First-principles data

Formula & Space group & System & Functional & Remark & Result \\
\hline
initially bare cubic TaN(100), then modified (added F: 2.6 per nm²) & - & recoil ejection of F from the surface, kick along the outward normal to the F atom, which has 1 F-Ta bond to the surface and is outermost, 0.77 nm² cell at 0 K, one trajectory after a recoil of 6.326 eV & r2SCAN molecular dynamics & the fragment may still share charge with the slab where its flight was stopped & peak restoring force on F 3.31 eV/Å; height gained by the fluorine atom at the force maximum 0.54 Å; exit angle relative to the surface normal as the fluorine breaks free 2 deg; kinetic energy of F parallel to the surface at the moment of escape 0.00 eV; kinetic energy E_k of the slab as the fluorine atom comes free of the surface 0.06 eV; max. displacement in the slab as the F gets clear 0.22 Å \\
aluminum nitride (AlN) & - & Ru_Al, charge -2, spin 3/2, about C3v symmetry, nucleus: N with 4 Al at 1.88 to 1.90 Å, 3.35 Å from the atom with the most spin & HSE06 & - & smallest-magnitude principal value of the ¹⁴N hyperfine tensor 1.12 MHz; nitrogen-14 hyperfine interaction tensor eigenvalue with the middle absolute value 1.12 MHz; principal ¹⁴N hyperfine coupling constant of largest magnitude 1.92 MHz; core-polarization correction to the ¹⁴N Fermi-contact hyperfine coupling -0.13 MHz \\
amorphous In-Ga-Zn-O (In:Ga:Zn = 1:4:1) & - & O atom (neighbours Ga at 1.85 Å (which has 5 O), Ga at 1.85 Å (5 O), In at 2.07 Å (5 O); 3.45 Å from the defect) at interstitial H (charge -1; as H on metal; nearest metals In at 1.8 Å, Ga at 2.2 Å, Ga at 2.5 Å, Ga at 2.7 Å and In at 2.8 Å) & HSE06 ΔSCF on r2SCAN geometries & not checked against measurements; a learned potential made the glass; usually not the lowest form at this charge; includes a lasting rearrangement of the glass; without the cell's charged background, about 0.2 eV higher per unit of positive charge & O 1s core-level shift (CLS) from the mean O binding energy in the pristine film -0.13 eV \\
β-Si3N4(0001) with NH2 and NH coverages of 6.0 and 6.0 nm⁻² & - & etch step (*N)2(*NH)SiCl + HF(g) → (*N)(*NH)SiClF + *NH (HF breaking the Si-N back bond (to *N)), supercell cross-section 1.50 nm² & HSE06-D3(BJ)//r2SCAN+rVV10 & - & calculated electronic band gap of the thin slab prior to the step, with surface states included 4.37 eV; highest occupied orbital energy of the initial slab on the absolute vacuum scale -5.14 eV; LUMO level of the slab before the etch step (E_vac = 0) -0.76 eV; calculated HOMO–LUMO gap of the thin slab with the reaction products adsorbed, including surface states 4.33 eV \\
monoclinic hafnia & P2_1/c & (Si_Hf–Si_Hf) defect complex, +1 charge state, S = 1/2, symmetry close to C1 & DD-PBE0 on HSE06 geometries & - & spin population summed over all Hf atoms -0.02 electrons; spin population summed over all O atoms 1.02 electrons; spin population summed over all Si atoms -0.01 electrons \\
hafnon (hafnium orthosilicate) & - & Pd_Si & DD-RSH-CAM & less sure for a partly filled d or f shell & (+/0) defect level above the top of the valence band 1.87 eV; (+/0) defect level below the bottom of the conduction band 7.02 eV; (0/-) defect level above the top of the valence band 2.99 eV; (0/-) defect level below the bottom of the conduction band 5.90 eV; (-/2-) defect level above the top of the valence band 4.54 eV; (-/2-) defect level below the bottom of the conduction band 4.36 eV \\
reaction IrCl(CO)3* → IrCl(CO)2* + CO* on Si-terminated IrSi(011) (axes b < a < c) precovered with 3.8 N(CH3)2 per nm² & - & cell cross-section 1.57 nm^2 & harmonic transition-state theory on RPBE//rev-vdW-DF2 & the saddle has no imaginary mode on a rigid slab; any barrier to entering the layer is left out; may be too fast, as any rise to the separated fragments isn't counted & log10(reaction probability per collision from the gas) at 300 °C, site blocking by the layer ignored -11.6 \\
zinc-blende GaAs & F-43m & As on Ga's site next to interstitial H, net spin 0 μB at charge +1 and 1 μB at charge 0, in a metastable form at charge +1 & HSE06 & one charge is never the lowest (negative U) & mass-weighted atomic displacement between the relaxed +1 and 0 charge states 1.52 amu^½ Å; maximum displacement of any atom between the q = +1 and q = 0 geometries 0.06 Å \\